harmonic transition-state theory on RPBE//rev-vdW-DF2 run on surface reaction SiCl(ads) → Cl(ads) + Si(ads) on Si-terminated t-MoSi2(112), t = tetragonal (remark: the saddle has no imaginary mode on a rigid slab; the saddle is mainly another motion than the bond's breaking) finished: log10 of the reverse rate coefficient in s⁻¹ per surface site at 300 °C, for unit coverages of the reacting species = 4.0
harmonic transition-state theory on RPBE//rev-vdW-DF2 run on reaction [CH3][N]1[SiH]2[N]([CH3])[C]12[CH3]* → cyclo[C(CH3)N(CH3)SiHN(CH3)]* on Ir(111) (remark: it probably has a faster way to split; further bonds break past the saddle) finished: common logarithm of the rate constant of the back reaction in s⁻¹ at 300 °C = 5.9, log10 of the reactive uptake coefficient per gas-surface collision at T = 300 °C = 0.0
harmonic transition-state theory on optB88-vdW//rev-vdW-DF2 run on RhF6* + Zn* → RhF5* + ZnF* on Rh(111) (remark: the same calculation in rev-vdW-DF2 missed its lab check on barriers; the path may rise further; only an estimate, as no saddle converged) finished: log10 of the reverse rate coefficient in s⁻¹ per surface site at 300 °C, for unit coverages of the reacting species = -2.9
harmonic transition-state theory on optB88-vdW//rev-vdW-DF2 run on reaction Ru(dmbd)(CO)3* + O* → Ru(dmbd)(CO)2* + CO2* on Ru(0001), dmbd: 2,3-dimethylbutadiene (remark: the same calculation in rev-vdW-DF2 missed its lab check on barriers; only an estimate, as no saddle converged) finished: log10 of the reverse rate coefficient in s⁻¹ per surface site at 300 °C, for unit coverages of the reacting species = 6.6
harmonic transition-state theory on rev-vdW-DF2 run on conversion of one adsorbed Si2H6 to 2 adsorbed SiH3 species on Ru/Si-terminated, (110)-oriented RuSi with the CsCl crystal structure (remark: this method missed its lab check on barriers; it probably has a faster way to split) finished: log10 of the reverse rate coefficient in s⁻¹ per surface site at 300 °C, for unit coverages of the reacting species = 5.6, log10 of the reactive uptake coefficient per gas-surface collision at T = 300 °C = 0.0
harmonic transition-state theory on optB88-vdW//rev-vdW-DF2 run on cyclo[CH(SiI2)CHCHCHCH](ad) → C5H5(ad) + SiI2(ad) step on the Si termination of C49-TiSi2(021) (unit cell with a < c < b) (remark: the same calculation in rev-vdW-DF2 missed its lab check on barriers; an adsorbate has partly split) finished: log10 of the reverse rate coefficient in s⁻¹ per surface site at 300 °C, for unit coverages of the reacting species = 1.9
harmonic transition-state theory on RPBE//rev-vdW-DF2 run on the reaction SiCl3N(C(CH3)(NCH(CH3)2))(CH(CH3)2)* → iPr-amd* + SiCl3* on Si-terminated CoSi2(111), iPr-amd: N,N'-diisopropylacetamidinate (remark: a lower path, on which other bonds change too, may exist) finished: log10 of the reverse rate coefficient in s⁻¹ per surface site at 300 °C, for unit coverages of the reacting species = -18.5, log10 of the reactive uptake coefficient per gas-surface collision at T = 300 °C = -41.1
harmonic transition-state theory on rev-vdW-DF2 run on HCOOH* + Cl* → HCOO* + HCl* on Mo(110) (5.3 Cl/nm² precoverage), in-plane cell area 1.12 nm² (remark: this method missed its lab check on clean surfaces' barriers; an adsorbed state may be short-lived; the layer rearranges into a higher form than its reference, and a lower one may exist; only an estimate, as no saddle converged) finished: log10 of the reverse rate coefficient in s⁻¹ per surface site at 300 °C, for unit coverages of the reacting species = 9.9
harmonic transition-state theory on r²SCAN+rVV10//rev-vdW-DF2 run on the reaction CH3C* → CH3* + C* on Al-terminated γ-TiAl(110) (remark: the same calculation in rev-vdW-DF2 missed its lab check on barriers; a lower minimum than the products' lies just after the saddle; the slab's lower magnetic state isn't used) finished: log10 of the reverse rate coefficient in s⁻¹ per surface site at 300 °C, for unit coverages of the reacting species = 3.2
harmonic transition-state theory on RPBE//rev-vdW-DF2 run on the reaction SiCl2F2* → SiClF2* + Cl* on Si-terminated Mo3Si(110) (remark: DFT didn't follow the whole path) finished: log10 of the reverse rate coefficient in s⁻¹ per surface site at 300 °C, for unit coverages of the reacting species = 1.2, log10 of the reactive uptake coefficient per gas-surface collision at T = 300 °C = -12.0
harmonic transition-state theory on RPBE//rev-vdW-DF2 run on dissociation of adsorbed HF into adsorbed F and H on N/Ti-terminated TiN(100) (remark: no saddle, as the path falls straight to the products; a reactant or product has no intact minimum) finished: log10 of the reverse rate coefficient in s⁻¹ per surface site at 300 °C, for unit coverages of the reacting species = 4.3
harmonic transition-state theory on optB88-vdW//rev-vdW-DF2 run on the reaction Al(CH3CH(CH2)CH3)(acac)* → Al(acac)* + CH3CH(CH2)CH3* on Al/Co-terminated CoAl(110), acac: acetylacetonate (remark: the same calculation in rev-vdW-DF2 missed its lab check on barriers; an earlier saddle may be higher) finished: log10 of the reverse rate coefficient in s⁻¹ per surface site at 300 °C, for unit coverages of the reacting species = 8.7